Task: estimate the r2SCAN meta-GGA result for Gd2CoSn4 (space group Pnma).
Answer: volume 23.7 Å³/atom